First-principles data

[r2SCAN+rVV10] Zr(NMe2)4 adsorbed on α-cristobalite SiO2(101) with 4.9 Si-CH3 per nm², coverage 0.61 per nm², intact: d_min(Zr_ads···H_surf), nonbonded = 3.67 Å
[r2SCAN+rVV10] Zr(NMe2)4 adsorbed on Si(100)-(2×1), with one H on each dimer atom, coverage 0.85 per nm², intact: d_min(Zr_ads···H_surf), nonbonded = 3.28 Å, largest Zr-N bond length change upon adsorption = 0.019 Å